Calculated properties

gas-phase reaction Cu(mmp) → Cu + mmp, mmp: 1-methoxy-2-methyl-2-propoxo | CCSD(T)//PBE0-D3(BJ) (remark: not checked against measurements; the program warned about an electronic state) | bond dissociation enthalpy at 298 K 309.7 kJ/mol